- MgSnP2 in I-42d, (103) surface: r2SCAN surface energy per unit area 0.9 J/m2
- CdAsP in C2, (130) surface: r2SCAN+rVV10 surface energy per unit area 0.7 J/m2